Simulation summary

| Formula | Case | Theory | Remark | Result |
|---|---|---|---|---|
| elementary step CHCHCHCCH* → CHCCH* + C$_2$H$_2$* on CoSi$_2$(110) with mixed Co/Si termination | - | harmonic transition-state theory on rev-vdW-DF2 | this method missed its lab check on barriers | log10 k$_f$(200 °C) in s⁻¹ -4.5; log10 k$_f$(300 °C) in s⁻¹ -1.5; log10 k$_f$(400 °C) in s⁻¹ 0.7; log₁₀(k_−1/s⁻¹), reverse step, per site with θ = 1 for each reacting adsorbate, T = 300 °C 4.4 |
| IrO$_3$* → IrO$_2$* + O* on Ir(100) | - | harmonic transition-state theory on optB88-vdW//rev-vdW-DF2 | the same calculation in rev-vdW-DF2 missed its lab check on barriers; no saddle, as the path falls straight to the products | log10 k$_f$(200 °C) in s⁻¹ 12.3; log10 k$_f$(300 °C) in s⁻¹ 12.3; log10 k$_f$(400 °C) in s⁻¹ 12.4; log₁₀(k_−1/s⁻¹), reverse step, per site with θ = 1 for each reacting adsorbate, T = 300 °C 3.0 |
| the reaction MoO2I2* → MoOI2* + O* on Mo(321) precovered with 10.8 O per nm² | 1.11 nm² cell | harmonic transition-state theory on r2SCAN+rVV10//rev-vdW-DF2 | the same calculation in rev-vdW-DF2 missed its lab check on clean surfaces' barriers; the layer rearranges into a higher form than its reference, and a lower one may exist; it may split as it lands; the barrier may be far too high, as the path may not begin at the reactant's lowest pose; the saddle has no imaginary mode on a rigid slab; may be too fast, as any rise to the separated fragments isn't counted | log10 k$_f$(200 °C) in s⁻¹ -0.4; log10 k$_f$(300 °C) in s⁻¹ 2.0; log10 k$_f$(400 °C) in s⁻¹ 3.7 |
| SiHF* → SiF* + H* on Pt(111) | - | harmonic transition-state theory on RPBE//rev-vdW-DF2 | the saddle is mainly another motion than the bond's breaking | log10 k$_f$(200 °C) in s⁻¹ 11.8; log10 k$_f$(300 °C) in s⁻¹ 11.9; log10 k$_f$(400 °C) in s⁻¹ 12.0; log₁₀(k_−1/s⁻¹), reverse step, per site with θ = 1 for each reacting adsorbate, T = 300 °C 5.0 |